Computed values

According to r2SCAN, orthorhombic Cl3MnTl in Pnma has a largest spin moment on one atom of 4.530 μB. As measured, Cl3MnTl (phase not stated) has an ordered moment of 4.7 μB (for Mn, 77 K).
According to rVV10, InAlS2 in Pnma has a formation energy of -0.90 eV/atom.
According to PET-OMat-S (machine-learned potential), the point defect V_{In} (q = 0) (next to 3 Ag, 3 Au and 6 In) in monoclinic Ag4Au5In3 in Cm (36-atom cell, from the pure elements) (remark: doubtful: a label or description may not fit the structure that was computed) has a formation energy of 0.51 eV.
At the MS1 level, Ti3WCo2 in P4/mmm shows a density of states within about 0.4 eV of the Fermi level of 0.897 states/eV per atom.
According to r2SCAN+rVV10, a neutral Au-on-Ni antisite in HfNi4Au in F-43m (24-atom cell, from the pure elements) (remark: doubtful: it includes the strain energy of another functional's geometry) has a formation energy of 0.65 eV.
According to PBEsol, the point defect O_{N} (site 2 of 8) in triclinic ordered Mg0.75Zn0.25SiN2 in P1 (6.25% O) has a net spin moment of the cell of 0.924 μB and a largest spin moment on one atom of 0.187 μB.
According to r2SCAN+SOC, the (100) surface of BaPt2As2 in I4/mmm (8.9 Å film) has a work function of 3.95 eV.
According to HISS, the tetragonal CS3Sc4(100) surface in I4/mmm (12.6 Å film) has a theoretical band gap of 0.00 eV.
According to PBEsol, a neutral Cu vacancy in Pt9Cu2Ga in P4/mmm (48-atom cell, from the pure elements) has a formation energy of 1.25 eV.
At the PBEsol level, the trigonal ordered W0.5Mo0.5SiC2(11-20) surface in P3m1 (7.7 Å film) shows an electron affinity of 4.77 eV.
At the PET-OMat-S (machine-learned potential) level, the point defect Pd_{Cu} (site 2 of 4) in monoclinic Cu8GaY3 in Cm (1 in 24) shows a substitution energy of -1.12 eV.
At the MACE-MPA-0 (machine-learned potential) level, the (100) surface of Ni4GeSi in Pmn21 (7.5 Å film) shows a surface energy of 1.81 J/m2.
At the r2SCAN level, the point defect Ti_{Hf} (q = 0) in rhombohedral HfSn4Ti6 in R-3m (44-atom cell, from the pure elements) shows a formation energy of 0.43 eV.
According to HSE06, the point defect V_{O} (q = 0) (next to 1 Fe and 1 Mn) in tetragonal FeMnO6Sr2 in P4/mmm (40-atom cell, from the pure elements) (remark: doubtful: it includes the strain energy of another functional's geometry) has a formation energy of -0.32 eV.
At the MACE-MPA-0 (machine-learned potential) level, the hexagonal Al5PdY3(10-10) surface in P-62m (12.1 Å film) shows a surface energy of 1.25 J/m2.
According to rVV10, the (100) surface of Rh8Pd in I4/mmm (8.0 Å film) has a density of states within about 0.2 eV of the Fermi level of 1.770 states/eV per atom.
According to PET-OMat-S (machine-learned potential), the (11-20) surface of TaNb2C2 in R-3m (9.4 Å film) has a surface energy of 2.97 J/m2.
At the PBEsol level, the point defect S_{N} (site 2 of 2) in monoclinic HfMg3N6Ti2 in C2/m (1 in 18) (remark: doubtful) shows a substitution energy of 1.23 eV.
According to r2SCAN, rhombohedral CoIr3Ru3 in R3m has a volume of 13.5 Å³/atom.
At the PBEsol level, a (101) film of NbRh (about 11 Å thick, with Zr for the outermost Nb) shows a work function of 4.09 eV.
At the r2SCAN level, the point defect Sb_{Te} in monoclinic AuCuSe3Te in P21/m (1 in 4) shows a lattice constant a of 4.613 Å, a lattice constant b of 7.668 Å, a lattice constant c of 8.306 Å, a mean distance from the doped site to its 3 nearest neighbours of 2.648 Å and a change in volume per atom of -0.786 %.
According to r2SCAN, the tetragonal CuRu4Ti5(110) surface in P4/m (14.4 Å film) has a density of states within about 0.2 eV of the Fermi level of 0.689 states/eV per atom.
At the vdW-DF-C09 level, 4Hb-TaS2 in P63/mmc shows a density of states within about 0.4 eV of the Fermi level of 0.527 states/eV per atom.
According to vdW-DF-C09, the point defect Sb_{Se} (next to 5 Cd and 1 Mg) in monoclinic Cd2MgSe3 in C2/m (1 in 18) has a theoretical gap between filled and empty levels of 0.000 eV.